| compound | system | theory | remark | result |
|---|---|---|---|---|
| B20 CoSi | r2SCAN structure | PBEsol + Boltzmann transport with a constant mean free path | not checked against measurements | transverse orbital magnetoresistance Δρ/ρ at Bλ = 100 T nm (averaged over three axes) 1.6 %; transverse orbital magnetoresistance Δρ/ρ at Bλ = 1000 T nm (averaged over three axes) 67 %; longitudinal orbital MR (three-axis average, field × mean free path = 100 T nm) 0.25 %; longitudinal orbital MR (three-axis average, field × mean free path = 1000 T nm) 5.0 % |
| aluminum diffusing along a symmetric Σ3 (111)[1-10] tilt boundary in FCC copper | - | PBEsol | the same calculation in r2SCAN missed its lab check | activation energy Q for diffusion parallel to [1-10], incl. any defect formation 1.99 eV; activation energy Q for diffusion parallel to [11-2], incl. any defect formation 1.99 eV; activation energy difference relative to bulk diffusion, along the easiest direction 0.01 eV; Qgb,min − Q_bulk + E_seg 0.01 eV |